First-principles data

## amorphous InGaZnO4, Ga atom (bonded to 4 O; 2.85 Å from the defect) at an O vacancy holding one H (charge +1; as H on metal; the missing O was bonded to 2 In and 1 Zn; nearest metals In at 2.1 Å, In at 2.1 Å, Zn at 2.3 Å, Ga at 2.9 Å and Zn at 3.1 Å)
LAK on r2SCAN geometries results
remark: such values missed their lab check; a learned potential made the glass; the structure isn't a minimum in HSE06
quadrupole coupling C_Q of ⁷¹Ga: -12.9 MHz

## gas-phase reaction WHBr3 → WBr2 + HBr
transition-state theory on ωB97M(2)//PBE0-D3(BJ) results
remark: not checked against measurements; the products need a change of spin
log10 of the high-pressure rate constant in s⁻¹ (200 °C): -20.2
log10 of the high-pressure rate constant in s⁻¹ (300 °C): -14.2
log10 of the high-pressure rate constant in s⁻¹ (400 °C): -9.9

## MgO (Fm-3m), Ag on Mg's site, in its lowest form at each charge
r2SCAN results
remark: not checked against measurements
relaxation volume (charge +1, Fermi level at the valence band top): 6.2 Å³
relaxation volume (charge +1, Fermi level at the conduction band bottom): 16.0 Å³

## gas-phase reaction SiH$_{3}$N(CH$_{3}$)$_{2}$ + CH$_{3}$OH → SiH$_{3}$OCH$_{3}$ + HN(CH$_{3}$)$_{2}$
ωB97X-D3(BJ) results
Si-O distance (new bond in the first product): 1.65 Å
Si-O Mayer bond order (new bond in the first product): 1.13
Hirshfeld charge on the Si in the first product: 0.38 e
H-N distance (new bond in the second product): 1.01 Å
H-N Mayer bond order (new bond in the second product): 0.98

## amorphous Si3N4 with 4.3 NH2 and 4.3 NH per nm², etch step (*N)SiF3 + H2O(g) → *NH + SiF3(OH)(g) (H2O breaking the last Si-N back bond; once the site has reacted with 2 HF; the site also has a dative bond to *NH2), at the Si that starts bonded to F at 1.61, F at 1.61, F at 1.63, N at 1.73 and N at 2.15 Å, whose 1.73 Å bond breaks, 1.16 nm² cell
HSE06-D3(BJ)//r2SCAN+rVV10 results
remark: r2SCAN+rVV10 missed its lab check on barriers; its edge-sharing tetrahedra may be unusually reactive; one patch of a glass that a learned potential made; one site of one small amorphous model; the surface is metastable, as it has a lower form
activation barrier (from the adsorbed state): 1.24 eV
transition-state energy (relative to the separated reactants): 0.83 eV
reverse barrier (from the adsorbed products): 1.56 eV

## hydroxylated α-Al$_{2}$O$_{3}$(0001) surface (15.3 bridging OH nm⁻²), reaction (O)2AlCl* + H2O → (O)2Al(OH)* + HCl (co-reactant's ligand exchange; following O-H* + AlCl3 → O-AlCl2* + HCl and then O-H* + O-AlCl2* → (O)2AlCl* + HCl; the grafted Al is bonded to two O and one OH of the surface), 1.37 nm² surface cell
r2SCAN+rVV10 results
length of the new Al-O bond in the product: 1.72 Å

## amorphous In-Ga oxide (In:Ga = 3:1), In atom (bonded to 5 O; to 6 O without the defect; 2.48 Å from the defect) at an O vacancy (charge +2; the missing O was bonded to 3 In and 1 Ga; nearest metals Ga at 1.9 Å, In at 2.3 Å, In at 2.5 Å, In at 2.5 Å and In at 3.4 Å)
r2SCAN results
remark: not checked against measurements; a learned potential made the glass; includes a lasting rearrangement of the glass; without the cell's charged background, about 0.2 eV higher per unit of positive charge; with the core hole its sign may differ
initial-state In 1s binding-energy shift (relative to its element's mean in the defect-free film): 0.10 eV
initial-state In 1s binding-energy shift (relative to the same atom without the defect): -0.18 eV

## gas-phase protolysis Ru(EtCp)2 + N2H4 → Ru(NH2NH)(EtCp) + EtCpH, EtCpH: 1-ethylcyclopentadiene
ωB97X-D3(BJ) results
Ru-N distance (new bond in the first product): 1.89 Å
Ru-N Mayer bond order (new bond in the first product): 1.02
Hirshfeld charge on the Ru in the first product: 0.26 e
H-C distance (new bond in the second product): 1.11 Å
H-C Mayer bond order (new bond in the second product): 0.92